DFT results

According to RPBE, a defect pair of an Al monovacancy and a N interstitial in Al$_2$Ca (Fd$\bar{3}$m, cubic) (in a hole beside the vacant site) (remark: not checked against measurements) has a formation energy relative to the most stable N site in the extreme Al-rich limit, where a native defect has zero formation energy of 1.39 eV, a formation energy relative to the most stable N site in the extreme Ca-rich limit, where a native defect has zero formation energy of 0.41 eV and a formation energy above that of the most favorable N site, for chemical potentials at the middle of their allowed range of 0.90 eV.